* KSbO3-type Bi$_3$Os$_3$O$_{11}$: r2SCAN, intrinsic part, bands filled at 300 K (remark: without its moments) σ$_{SH}$ (r2SCAN) 231 ħ/e S/cm, σ$_{SH}$ (r2SCAN, spin ∥ spin current) 79 ħ/e S/cm
* Li$_2$SnS$_2$ [P$\bar{3}$m1]: r2SCAN meta-GGA shear modulus of elasticity 29 GPa, Young's modulus 73 GPa
* Hf3Co2Cu2Sb4 [P-4m2], (001) surface, no spin: r2SCAN meta-GGA (remark: may be polar) γ$_{surf}$ 1.01 J/m^2
* SiO$_2$ [C2/m]: HSE06, on the structure from r2SCAN, of the electrons alone, at long wavelengths HSE06 birefringence 0.203, n$_{HSE06}$ 1.535; vs measured: SiO2 (phase not stated): refractive index = 1.55 (mean index); SiO2 (quartz, P3121): size of the birefringence = 0.009 (amethyst quartz)
* BaLaScZrO$_6$ [Pmc2$_1$]: r2SCAN, of the electrons alone, at long wavelengths double refraction 0.026, optical index n 2.137
* Mg$_2$ZnV$_2$O$_8$ [Cmce]: HSE06 hybrid DFT average volume per atom 11.1 Å³/atom
* Nb$_6$C$_5$H [C2/m]: r2SCAN meta-GGA r2SCAN logarithmically averaged phonon energy ħω_log 31.9 meV, r2SCAN London penetration depth λ$_L$ in the clean limit 63 nm, r2SCAN superconducting coherence length in the clean limit 36 nm, superconducting gap variation over the Fermi surface (r2SCAN) 38 %, electron–phonon coupling constant times mean square phonon energy in r2SCAN 1469 meV², clean-limit depairing current density 72 MA/cm²
* Zr$_2$As$_3$Se$_7$ [P2$_1$/m], no spin: rev-vdW-DF2 density 5.37 g/cm3, electronic DOS g(E$_F$) 0.373 per eV per atom
* Mg$_{11}$SnAs$_8$ [P$\bar{3}$m1]: r2SCAN+rVV10 incompressibility 59 GPa
* KBaBiUO$_7$ [P2$_1$/m], (12$\bar{1}$)-oriented surface: r2SCAN meta-GGA ionisation energy 5.76 eV
* Bi$_2$BeB$_2$O$_7$ [P$\bar{4}$2$_1$m]: r2SCAN+rVV10 average volume per atom 10.4 Å³/atom
* RbSi$_3$As$_3$ [Pmn2$_1$], bands: hse06, direction: fastest, kelvin: 300, field: 100, length: 50: ensemble Monte Carlo (on r2SCAN's valleys corrected by HSE06) (remark: with couplings borrowed from higher states) peak electron drift velocity 1.16 10⁷ cm/s, applied field needed to bring electrons to 90% of their highest drift velocity 55 kV/cm, electron drift velocity at 100 kV/cm 1.16 10⁷ cm/s, average carrier energy for electrons under a 100 kV/cm applied field 0.150 eV, electron v$_{avg}$ from x = 0 to 50 nm under an applied field of 100 kV/cm 1.29 10⁷ cm/s, Monte Carlo electron mobility along the field 340 cm²/Vs
* BiTeI [Pmmn]: rev-vdW-DF2 magnetic moment 0.00 Bohr magnetons per atom
* Zn(IO$_3$)$_2$ [P2$_1$]: r2SCAN+rVV10 dn_avg/dP 36.93 10⁻³ per GPa, largest stress-optical coefficient 34.61 per TPa, max. AOFM for longitudinal acoustic waves 87.20 10⁻¹⁵ s³/kg, max. Brillouin FOM (n⁷p²/ρv) 1117.7 10⁻⁹ m² s/kg
* Li$_2$CaSi$_4$S$_4$ [P$\bar{3}$m1]: r2SCAN+rVV10 density 2.19 g/cm3, E$_{hull}$ (compound itself excluded from the hull) 95 meV/atom, cohesive energy E$_c$ 4.38 eV/atom
* RbTlMn3Te4 [Pbam]: HSE06 hybrid DFT calculated E$_{gap}$ 2.03 eV
* Hf$_2$Ti$_3$GeO$_{12}$ [Cmm2]: r2SCAN meta-GGA average volume per atom 10.9 Å³/atom
* GeB$_4$O$_8$ [C2]: r2SCAN meta-GGA average volume per atom 9.2 Å³/atom
* TlBiS$_2$ [R$\bar{3}$m]: HSE06 with spin-orbit coupling HSE06+SOC band gap 0.22 eV, E$_{inv}$ (HSE06, negative for inverted bands) 0.22 eV, HSE06 topological band gap 0.00 eV
* Mg$_7$SiN$_6$ [Ibam]: r2SCAN meta-GGA incompressibility 130 GPa
* ordered In$_{0.5}$Ga$_{0.5}$ [P4/mmm]: r2SCAN+rVV10 density 7.06 g/cm3, E$_{hull}$ (compound itself excluded from the hull) 100 meV/atom, cohesive energy E$_c$ 2.74 eV/atom, electronic DOS g(E$_F$) 0.39 per eV per atom
* Cs$_2$MgSnTe$_4$ [I$\bar{4}$2m], temperature: 300: Boltzmann equation in PET-MAD, on a structure that the potential relaxed and DFT didn't ratio of coherences' conductivity κ$_C$ to total lattice thermal conductivity at room temperature (Boltzmann equation, machine-learned force field) 7.54 %, proportion of heat-carrying phonon scattering due to 4-phonon interactions at room temperature (Peierls-Boltzmann equation, machine-learning force field) 13.1 %, phonon mean-free-path at a normalised accumulated thermal conductivity of 0.5 at room temperature (Peierls–Boltzmann equation, ML interatomic potential) 9.9 nm, a-axis lattice thermal conductivity at room temperature (BTE, machine-learned potential) 0.56 W m-1 K-1, b-axis lattice thermal conductivity at room temperature (machine-learned interatomic potential, phonon BTE) 0.56 W m-1 K-1, c-axis lattice thermal conductivity at room temperature from the Boltzmann transport equation with a machine-learned potential 1.34 W m-1 K-1
* CsHgScSe$_3$ [P3m1]: HSEsol (remark: without LO-TO splitting) ω$_{max}$(Γ) 271 1/cm
* K$_2$(NO$_3$)(N$_3$) [P$\bar{4}$2$_1$m]: r2SCAN+rVV10 incompressibility 28 GPa
* Ag$_3$Au$_2$In [C2/m]: r2SCAN meta-GGA rms Fermi velocity 12.87 10⁵ m/s, plasma frequency along the a axis 8.56 eV, plasma frequency ω$_p$ along b 8.19 eV, ω$_p$,c 7.56 eV
* ordered Hf$_{0.5}$Zr$_{0.5}$Al$_3$ [I4/mmm], spin-orbit: if heavy: the bands' velocities (r2SCAN, with PBEsol's spin-orbit correction) unscreened plasma frequency (r2SCAN, spin-orbit corrected where applicable) 3.76 eV
* RbAgCdTe$_2$ [Cccm]: HSE06+D3 calculated E$_{gap}$ 1.96 eV
* Fe$_2$Pd$_3$ [Cmcm]: r2SCAN, from the optical spectrum ħω_p (Drude) 5.49 eV
* ThSi2-type YSi2 [I41/amd]: r2SCAN meta-GGA density 4.18 g/cm3, E$_{hull}$ (compound itself excluded from the hull) 78 meV/atom, cohesive energy E$_c$ 5.05 eV/atom, electronic DOS g(E$_F$) 0.42 per eV per atom; vs measured: density = 4.39 g/cm³ (tetragonal, theoretical density)
* V2RhIr [Amm2]: r2SCAN, from the Fermi surface average Drude plasma frequency 3.41 eV
* ZnSnO$_2$ [Pca2$_1$]: HSE06 hybrid DFT average volume per atom 16.6 Å³/atom
* CdGa$_2$GeAs$_4$ [Pmn2$_1$]: HSE06 hybrid DFT calculated E$_{gap}$ 0.97 eV